| crystal | space group | system | functional | share of the lattice thermal conductivity that is tunnelling between modes at 300 K by the Boltzmann equation in a learned potential [%] | share of the heat-carrying phonons' scattering that is by four-phonon collisions at 300 K by the Boltzmann equation in a learned potential [%] | free path beyond which half of the heat is carried at 300 K by the Boltzmann equation in a learned potential [nm] | lattice thermal conductivity along a at 300 K by the Boltzmann equation in a learned potential [W/(m K)] | lattice thermal conductivity along b at 300 K by the Boltzmann equation in a learned potential [W/(m K)] | lattice thermal conductivity along c at 300 K by the Boltzmann equation in a learned potential [W/(m K)] | observed |
|---|---|---|---|---|---|---|---|---|---|---|
| CsBaCdGaTe₄ | #15 | temperature: 300 | Boltzmann equation in PET-MAD, on a structure that the potential relaxed and DFT didn't | 46.50 | 12.8 | 8.8 | 0.30 | 0.34 | 0.27 | - |
| La2BiSb | P4/mmm | temperature: 300 | Boltzmann equation in PET-MAD, on a structure that the potential relaxed and DFT didn't | 0.86 | 26.5 | 33.5 | 7.61 | 7.61 | 6.46 | - |
| Cs₈AuIn₅Ga₆ | #167 | temperature: 300 | Boltzmann equation in PET-MAD, on a structure that the potential relaxed and DFT didn't | 25.71 | 6.3 | 17.2 | 0.31 | 0.31 | 0.31 | - |
| Li2CuTaSe4 | P-42m | temperature: 300 | Boltzmann equation in PET-MAD, on a structure that the potential relaxed and DFT didn't | 1.50 | 23.7 | 68.0 | 2.11 | 2.11 | 7.27 | - |
| ZnGa2GeN4 | Pmn21 | temperature: 300, grain: 20 | Boltzmann equation in PET-MAD, on a structure that the potential relaxed and DFT didn't | 0.24 | 3.5 | 515.1 | 88.84 | 93.18 | 94.85 | - |
| aluminum orthoarsenate (AlAsO₄) | #109 | temperature: 300 | Boltzmann equation in PET-MAD, on a structure that the potential relaxed and DFT didn't | 2.25 | 2.2 | 63.6 | 23.98 | 23.98 | 30.91 | - |
| NaCdSb | P63mc | temperature: 300 | Boltzmann equation in PET-MAD, on a structure that the potential relaxed and DFT didn't | 7.10 | 8.4 | 16.5 | 1.61 | 1.61 | 1.78 | - |
| LaIrO₃ | #63 | temperature: 300 | Boltzmann equation in PET-MAD, on a structure that the potential relaxed and DFT didn't | 1.23 | 6.1 | 40.5 | 23.09 | 11.34 | 15.45 | - |
| Fe₄B₆O₁₃ | #217 | temperature: 300 | Boltzmann equation in PET-OMat, on a structure that the potential relaxed and DFT didn't | 2.78 | 6.7 | 91.8 | 16.50 | 16.50 | 16.50 | - |
| hafnium germanate (HfGeO₄) | #141 | temperature: 300 | Boltzmann equation in PET-MAD, on a structure that the potential relaxed and DFT didn't | 2.29 | 3.8 | 52.6 | 12.60 | 12.60 | 16.57 | - |
| ZnNiO3 | R-3 | temperature: 300 | Boltzmann equation in PET-MAD, on a structure that the potential relaxed and DFT didn't | 2.68 | 8.6 | 41.8 | 11.82 | 11.82 | 8.10 | - |
| Ag4Al3Si3O12Cl | P-43n | temperature: 300 | Boltzmann equation in PET-MAD, on a structure that the potential relaxed and DFT didn't | 35.44 | 13.5 | 11.5 | 1.41 | 1.41 | 1.41 | - |
| Cu₃Pd₂PtO₆ | #47 | temperature: 300 | Boltzmann equation in PET-OMat, on a structure that the potential relaxed and DFT didn't | 1.03 | 6.8 | 71.3 | 24.12 | 35.58 | 22.05 | - |
| HfO2 | I41/amd | temperature: 300 | Boltzmann equation in PET-OMat, on a structure that the potential relaxed and DFT didn't | 1.80 | 7.6 | 38.5 | 20.44 | 20.44 | 9.97 | HfO2 (phase not stated): thermal conductivity = 1.7 W/(m K) (298 K, typical insulator ceramic, specific gravity 9.0), thermal conductivity = 1.14 W/(m K) (298 to 698 K) |
| aluminium antimonate (AlSbO₄) | #65 | temperature: 300 | Boltzmann equation in PET-MAD, on a structure that the potential relaxed and DFT didn't | 0.66 | 2.4 | 64.8 | 26.83 | 40.60 | 55.21 | - |
| LaGaSbO | R-3m | temperature: 300 | Boltzmann equation in PET-MAD, on a structure that the potential relaxed and DFT didn't | 2.53 | 6.5 | 50.6 | 6.33 | 6.33 | 5.24 | - |
| barium manganese arsenide (BaMn₂As₂) | #139 | temperature: 300 | Boltzmann equation in PET-OMat, on a structure that the potential relaxed and DFT didn't | 1.17 | 13.7 | 29.0 | 6.91 | 6.91 | 5.48 | - |
| Au₄SnS₆ | #12 | temperature: 300 | Boltzmann equation in PET-MAD, on a structure that the potential relaxed and DFT didn't | 1.66 | 10.1 | 47.7 | 2.93 | 7.27 | 4.56 | - |
| bismuth cuprate (Bi₂CuO₄) | #130 | temperature: 300 | Boltzmann equation in PET-MAD, on a structure that the potential relaxed and DFT didn't | 10.00 | 5.0 | 41.2 | 3.45 | 3.45 | 3.93 | - |
| ScSbO₄ | #65 | temperature: 300 | Boltzmann equation in PET-MAD, on a structure that the potential relaxed and DFT didn't | 1.00 | 4.0 | 56.2 | 18.43 | 29.65 | 49.19 | - |
| RbCuSiTe₃ | #198 | temperature: 300 | Boltzmann equation in PET-MAD, on a structure that the potential relaxed and DFT didn't | 69.26 | 9.5 | 10.1 | 0.20 | 0.20 | 0.20 | - |
| Al₄SnSb₂Se | #121 | temperature: 300 | Boltzmann equation in PET-MAD, on a structure that the potential relaxed and DFT didn't | 0.33 | 12.3 | 254.1 | 22.09 | 22.09 | 20.09 | - |
| MgNiO3 | R-3 | temperature: 300 | Boltzmann equation in PET-MAD, on a structure that the potential relaxed and DFT didn't | 1.12 | 4.5 | 55.5 | 25.85 | 25.85 | 18.64 | - |
| Ag2InGaTe2Se2 | C2 | temperature: 300 | Boltzmann equation in PET-MAD, on a structure that the potential relaxed and DFT didn't | 10.41 | 23.8 | 25.3 | 0.85 | 0.86 | 0.99 | - |